DFT results

We ran r²SCAN on Mn2CoGa in F-43m, no. 216 (ε_biax = +1.2% in the (001) plane) and found that its density of states within about 0.2 eV of the Fermi level is 0.265 states/eV per atom, its mean Fermi velocity is 6.399 10⁵ m/s, its spin polarisation near the Fermi level is 61.32 %, its largest spin moment on one atom is 3.678 μB, its energy relative to the unstrained cell is 0.975 meV/atom and its mean in-plane stress, positive in tension is 0.910 GPa. We ran r²SCAN on Mg4CuGa in I422, no. 97 ((100) biaxial strain, ε_∥ = +3%, ε_⊥ = 0) and found that its density of states within about 0.2 eV of the Fermi level is 0.345 states/eV per atom, its energy relative to the unstrained cell is 11.64 meV/atom and its mean in-plane stress, positive in tension is 3.130 GPa. We ran r2SCAN+rVV10 on Ru5Ni in P-6m2, no. 187 and found that its density of states within about 0.2 eV of the Fermi level is 0.909 states/eV per atom. When Nb2Pt in I4/mcm, no. 140 is calculated with WC, the density of states within about 0.2 eV of the Fermi level is 0.964 states/eV per atom. When NbTi2C2 in R-3m, no. 166 is calculated with r²SCAN, the density of states within about 0.2 eV of the Fermi level is 0.750 states/eV per atom, the Drude plasma energy (mean over directions) is 3.456 eV, the Drude plasma energy (in the basal plane) is 3.274 eV, the Drude plasma energy (along c) is 3.793 eV, the resistivity times mean free path, ρλ (mean over directions) is 11.66 10⁻¹⁶ Ω m² and the resistivity times mean free path, ρλ (in the basal plane) is 12.02 10⁻¹⁶ Ω m². We ran AM05 on AgAl in P4_2/mmc, no. 131 and found that its density of states within about 0.2 eV of the Fermi level is 0.299 states/eV per atom. When HfCd in P4/nmm (on the lattice of HfAg) is calculated with PBEsol, the density of states within about 0.2 eV of the Fermi level is 0.723 states/eV per atom and the mean Fermi velocity is 3.792 10⁵ m/s. When Pd2Cu2InSn in I4mm (+1.6% biaxial strain in the (110) plane, other dimensions held) is calculated with r²SCAN, the density of states within about 0.2 eV of the Fermi level is 0.381 states/eV per atom, the energy relative to the unstrained cell is 6.932 meV/atom and the mean in-plane stress, positive in tension is 3.973 GPa. We ran AM05 on BaNi2P2 in I4/mmm (at 3 GPa) and found that its density of states within about 0.2 eV of the Fermi level is 0.719 states/eV per atom. When NbNi in P2_1/m, no. 11 (in the unit cell of MoNi) is calculated with LDA, the density of states within about 0.2 eV of the Fermi level is 0.969 states/eV per atom and the mean Fermi velocity is 3.328 10⁵ m/s. We ran vdW-DF3-opt1 on Ti3Sn in Pm-3m, no. 221 and found that its density of states within about 0.2 eV of the Fermi level is 1.478 states/eV per atom. When MgMoIr2 in P4/mmm, no. 123 is calculated with HSE06, the density of states within about 0.2 eV of the Fermi level is 0.384 states/eV per atom and the mean Fermi velocity is 8.513 10⁵ m/s.